Crystal  Space group  Method  Result
Ti2TaPt3  Imma  r2SCAN  DOS at EF with SOC 0.62 per eV per atom; cohesive energy including spin-orbit coupling 6.25 eV atom⁻¹
PdPt4Te8  R-3m  r2SCAN+rVV10  DOS at EF with SOC 0.43 per eV per atom
HfIr6Ga5  Immm  r2SCAN  DOS at EF with SOC 0.26 per eV per atom
Pd5AgBi2  I4/mmm  r2SCAN  DOS at EF with SOC 0.41 per eV per atom
RbCr5Te8  C2/m  r2SCAN+rVV10  DOS at EF with SOC 0.27 per eV per atom
Zr3Ir2PtZn3  P-62m  r2SCAN  DOS at EF with SOC 0.64 per eV per atom; cohesive energy including spin-orbit coupling 5.14 eV atom⁻¹
ordered Mg2RhSn0.5Si0.5  P-6m2  r2SCAN  DOS at EF with SOC 0.25 per eV per atom
Mg4PtGa3  Pmm2  r2SCAN  DOS at EF with SOC 0.31 per eV per atom
PdAg9Au2  P4/mmm  r2SCAN  DOS at EF with SOC 0.22 per eV per atom
Ca2AuGa12  P4/mmm  r2SCAN  DOS at EF with SOC 0.18 per eV per atom
Au5Zn4Bi  P4/mmm  r2SCAN  DOS at EF with SOC 0.23 per eV per atom
RbAm2SbS8  Cm  r2SCAN+rVV10  DOS at EF with SOC 0.29 per eV per atom